Calculated properties

r2SCAN meta-GGA run on PdSbO4 (space group Cmmm) finished: Pd 4d electron count per atom (filled states) = 8.1, occupied Pd 4d band center relative to the Fermi level = -3.86 eV, Sb 5s electron count per atom (filled states) = 0.8, occupied Sb 5s band center relative to the Fermi level = -9.91 eV, Sb 5p electron count per atom (filled states) = 1.1, occupied Sb 5p band center relative to the Fermi level = -6.62 eV
r2SCAN meta-GGA run on Ti4GeC2As (space group P-6m2) finished: unscreened Drude plasma energy = 3.35 eV, minimum Drude plasma frequency over polarization directions = 2.47 eV, lowest-energy plasmon = 20.38 eV, solar energy absorption of an opaque layer = 46 %, T_lum (film thickness 10 nm) = 27 %, energy width ΔE of the hyperbolic window = 0.00 eV
r2SCAN meta-GGA run on Sc5Cu2Sb (space group I4/mcm) finished: mean net atomic charge of Sc from Bader analysis = 1.34 e, mean net atomic charge of Cu from Bader analysis = -2.09 e, mean net atomic charge of Sb from Bader analysis = -2.25 e
r2SCAN+U+rVV10 run on SrCa2MnBr8 (space group P2/m) finished: mean Mn spin magnetic moment including the spin polarization it induces = 5 μ_B
r2SCAN shifted to the HSE06 gap + SOC run on Cs3BaPb2Br9 (space group P-3m1) finished: long-wavelength refractive index = 1.89, clamped-ion dielectric permittivity ε(∞) = 3.57, refractive index n (λ = 589 nm) = 2.00, Δn(λ → ∞) = 0.007, 589 nm birefringence = 0.007, threshold energy for direct absorption of 1 per micrometer = 2.76 eV
r2SCAN+rVV10 run on Na3La2NpSe6 (space group C2/m) finished: mean net atomic charge of Na from Bader analysis = 0.86 e, mean net atomic charge of La from Bader analysis = 1.83 e, mean net atomic charge of Np from Bader analysis = 1.80 e, mean net atomic charge of Se from Bader analysis = -1.34 e
r2SCAN+U run on AcScNpO6 (space group P-31c) finished: Np 6d electron count per atom (filled states) = 1.6, normalized first moment of the occupied Np 6d projected density of states about the VBM = -3.30 eV, Np 5f electron count per atom (filled states) = 3.5, normalized first moment of the occupied Np 5f projected density of states about the VBM = -1.44 eV, O 2p electron count per atom (filled states) = 4.6, normalized first moment of the occupied O 2p projected density of states about the VBM = -2.13 eV
r2SCAN+rVV10 run on K2AgCdBr6 (space group P21/c) finished: magnetization M = 0.00 μB/atom
r2SCAN meta-GGA run on La3Si5 (space group Cmcm) finished: absorption cross section per particle volume (C_abs/V) for a small sphere immersed in water, 400 to 700 nm = 14 μm²/μm³, absorption cross section per particle volume (C_abs/V) for a small sphere immersed in water, 700 to 1350 nm = 6.5 μm²/μm³
r2SCAN meta-GGA run on HfZrNiIr (space group F-43m) finished: absorption cross section per particle volume (C_abs/V) for a small sphere immersed in water, 400 to 700 nm = 17 μm²/μm³, absorption cross section per particle volume (C_abs/V) for a small sphere immersed in water, 700 to 1350 nm = 6.0 μm²/μm³
r2SCAN meta-GGA run on K2Zn5P4 (space group Cmcm) finished: mean net atomic charge of K from Bader analysis = 0.78 e, mean net atomic charge of Zn from Bader analysis = 0.62 e, mean net atomic charge of P from Bader analysis = -1.16 e
r2SCAN+rVV10 run on Cs2Ge3Br8 (space group C2/m) finished: heat of formation = -1.00 eV/atom
HSE06 hybrid DFT run on MgNiIr2 (space group C2/m) finished: calculated bandgap = 0.00 eV
r2SCAN+U+rVV10 run on AgCoF6 (space group P-1) finished: elastic stiffness C24 = -9.4 GPa, elastic stiffness C25 = 11.0 GPa, elastic stiffness C26 = -3.8 GPa, elastic stiffness C34 = 12.8 GPa, elastic stiffness C35 = -12.2 GPa, elastic stiffness C36 = -8.7 GPa
r2SCAN+U run on CuPdTeO6 (space group C2/c) finished: electric field gradient Vzz at Cu = 23.9 ×10²¹ V/m², electric field gradient asymmetry η at the copper nucleus = 0.39, magnitude of the Cu quadrupole coupling constant = 127 MHz, frequency of the uppermost Cu NQR line = 65.2 MHz, electric field gradient Vzz at Te = -6.49 ×10²¹ V/m², electric field gradient asymmetry η at the tellurium nucleus = 0.94
r2SCAN meta-GGA run on V9Ir (space group C2/m) finished: incompressibility = 218 GPa
r2SCAN+U run on NaNiCo2F8 (space group Cmmm) finished: Ni 3d electron count per atom (filled states) = 8.1, normalized first moment of the occupied Ni 3d projected density of states about the VBM = -2.65 eV, Co 3d electron count per atom (filled states) = 6.9, normalized first moment of the occupied Co 3d projected density of states about the VBM = -4.21 eV, F 2p electron count per atom (filled states) = 5.7, normalized first moment of the occupied F 2p projected density of states about the VBM = -4.00 eV
r2SCAN+U+rVV10 shifted to the HSE06 gap run on TlMnSnCl5 (space group C2/c) finished: threshold energy for direct absorption of 1 per micrometer = 3.97 eV, calculated absorption onset relative to the band gap = 0.20 eV, threshold energy for direct absorption of 10 per micrometer = 4.06 eV, α_dir(589 nm) = 0.00 per μm, photovoltaic efficiency limit of a 0.5 μm film from direct optical transitions = 0.0 %
r2SCAN meta-GGA run on Fe3Pt4Ga (space group Pmmm) (remark: metallic, and in good metals electrons carry most of the heat) finished: K/μ = 2.85, longitudinal speed of sound = 4.53 km/s, sound velocity vT (shear mode) = 2.22 km/s, Debye-averaged speed of sound = 2.49 km/s, Debye temperature (ΘD) = 306 K, minimal lattice thermal conductivity (k_min) = 0.85 W/(m K)
r2SCAN+rVV10 run on Tl2PbPo2 (space group R-3m) finished: electron effective mass mn* (density of states) = 0.58 m0, effective density of states in the conduction band at 300 K = 1.1e+19 cm^-3, spacing of the two lowest CBs = 0.48 eV, effective mass (holes) = 0.15 m0, valence-band density-of-states effective mass = 0.20 m0, effective density of states for holes at T = 300 K = 2.2e+18 cm^-3
r2SCAN meta-GGA run on Zr2CoB6 (space group Pbam) finished: worst-axis ρ0λ = 59.8 ×10⁻¹⁶ Ω m²
r2SCAN meta-GGA run on LiPb2IrO6 (space group R3) finished: volume = 12.6 Å3/atom
r2SCAN meta-GGA run on Hf2Ni2Bi (space group P4/mbm) finished: optical dielectric constant (real part, 633 nm) = 1.4, ε2 at 633 nm = 24
r2SCAN+rVV10 run on C17H12BrClN2O (space group P-1) finished: minimum C–H interatomic distance = 1.08 Å, minimum C–O interatomic distance = 1.22 Å, minimum N–N interatomic distance = 1.33 Å, minimum C–N interatomic distance = 1.35 Å, minimum C–C interatomic distance = 1.39 Å, minimum C–Cl interatomic distance = 1.74 Å
r2SCAN meta-GGA run on Y2RuGeSi (space group C2/m) finished: modulus of rigidity = 63.4 GPa, modulus of elasticity = 158 GPa, negative ratio of transverse to axial strain = 0.25, calculated density = 6.26 g/cm³, bulk modulus of elasticity = 105 GPa, universal anisotropy index A^U = 0.25
r2SCAN+U run on Li3CuNi2O6 (space group C2/m) finished: electron effective mass = 2.70 m0
r2SCAN+rVV10 shifted to the HSE06 gap run on NaLiOsBr6 (space group P-31c) finished: long-wavelength refractive index = 2.26, clamped-ion dielectric permittivity ε(∞) = 5.13, refractive index n (λ = 589 nm) = 2.04, Δn(λ → ∞) = 0.111, 589 nm birefringence = 0.653, threshold energy for direct absorption of 1 per micrometer = 1.40 eV
r2SCAN+rVV10 run on Cu2GeTe3 (space group Imm2) finished: incompressibility = 58 GPa
r2SCAN+rVV10 run on C2H4O (space group P21/c) finished: elastic stiffness C11 = 24.2 GPa, elastic stiffness C12 = 6.0 GPa, elastic stiffness C13 = 6.9 GPa, elastic stiffness C22 = 20.7 GPa, elastic stiffness C23 = 9.8 GPa, elastic stiffness C33 = 18.8 GPa
r2SCAN meta-GGA run on SrSn(SO4)2 (space group P-3) finished: electron effective mass = 1.80 m0
r2SCAN + SOC run on Ca2CoGa3 (space group P63/mmc) finished: local orbital moment on Co for spin quantisation along the c axis = 0.091 μ_B, Co orbital magnetic moment (spin quantization axis along [120]) = 0.083 μ_B
r2SCAN meta-GGA run on Y2RhIrGa (space group Imm2) finished: absorption cross section per particle volume (C_abs/V) for a small sphere immersed in water, 400 to 700 nm = 15 μm²/μm³, absorption cross section per particle volume (C_abs/V) for a small sphere immersed in water, 700 to 1350 nm = 5.9 μm²/μm³